MoW3S2Se6, atomically thin sheet | r2SCAN+rVV10 (remark: doubtful) | valence band maximum below the vacuum level: 5.69 eV
Sb2Se2Te, sheet, +0.8% biaxial strain in its plane | HSE06@PBE (remark: doubtful) | valence band maximum below the vacuum level: 5.66 eV
W2S3Se, atomically thin sheet, +3% uniaxial strain along a shortest lattice vector | DFT-r2SCAN (remark: doubtful) | valence band maximum below the vacuum level: 5.54 eV
RuNiCl6, atomically thin sheet, -1% biaxial strain in its plane | RPBE | valence band maximum below the vacuum level: 6.15 eV